Eu2CuS3 [Pnma, No. 62] by r²SCAN -> Eu 5d partial density of states at the Fermi level per eV per Eu atom 0.072, Eu 4f partial density of states at the Fermi level per eV per Eu atom 2.71, Cu 3d partial density of states at the Fermi level per eV per Cu atom 0.28, S 3p partial density of states at the Fermi level per eV per S atom 0.28